Computed values

We ran PBE+D3(BJ) on neutral interstitial Se (Se_i) in ZrSe3 [P21/m] (32-atom cell) and found that its maximum host-atom displacement is 0.886 Å.